bare (111)-oriented silver surface, ordered monolayer of the amine C8H19N (R-NH2 → RNH2*, R = octyl), 5.56 molecules per nm², 2 per cell; optB88-vdW on rev-vdW-DF2 geometries (remark: not checked against measurements; not every molecule is bonded to the surface); ΔE_rxn per molecule (vs uncoated surface + gas, negative if favourable): -1.46 eV
gas-phase dissociation Ti(OMe)4(NHMe2)⁻ → Ti(OMe)3(NHMe2) + OCH3⁻; ωB97M-V//ωB97X-D3(BJ) (remark: not checked against measurements); D(0 K): 2.74 eV